Computed values

Compound, Case, Method, Remark, Adsorption energy before reaction (negative if bound) [eV], Reaction energy (from the separated reactants to the separated products) [eV], "Reaction energy (from the separated reactants to the separated products, at the best site found) [eV]", "Reaction energy (from the separated reactants to the adsorbed products, before desorption) [eV]", Desorption energy of the gaseous product [eV]
α-cristobalite SiO2(101) with 4.9 single Si-OH groups per nm², "reaction O-H* + SiMe2(NMe2)2 → O-SiMe(NMe2)2* + CH4 (first ligand exchange), 1.63 nm² cell", rev-vdW-DF2//r²SCAN+rVV10, not checked against measurements, -0.91, -1.80, -1.98, -1.95, 0.15